When aluminum on the gallium site (Al<sub>Ga</sub>) in TiCoPtGa intermetallic [R3m, rhombohedral] (1 in every 8 substituted) is calculated with DFT (PBEsol), the ΔE<sub>sub</sub> is -0.55 eV.

When bismuth on the zirconium site (Bi<sub>Zr</sub>) in zirconium monosulfide [I4<sub>1</sub>md, tetragonal] (1 in every 18 substituted) is calculated with rev-vdW-DF2 (remark: doubtful: it includes the strain energy of another functional's geometry), the ΔE<sub>sub</sub> is 4.84 eV.